{"compound": "tetragonal Co4Cu", "space_group": "#87", "system": "in the Ir4Cu lattice", "method": "r2SCAN", "magnetization M [μ_B/atom]": 1.57}
{"compound": "B4Al3NAs6", "space_group": "R3m", "method": "PET-OMat-S (machine-learned potential)", "remark": "without LO-TO splitting", "highest optical phonon frequency at Γ [1/cm]": 945}
{"compound": "orthorhombic CuC2N3", "space_group": "#63", "system": "shear strain of +2.4% between the [001] and [100] directions", "method": "DD-RSH-CAM", "theoretical smallest valence-to-conduction band gap at the same k-point [eV]": 4.907, "median energy of optical excitations [eV]": 8.483}
{"compound": "tetragonal CaAu4Ag2", "space_group": "#139", "method": "r2SCAN", "a-axis lattice constant [Å]": 7.145, "c-axis length [Å]": 5.380, "mass per unit volume [g/cc]": 12.62, "average distance from each atom to its closest neighbor [Å]": 2.816}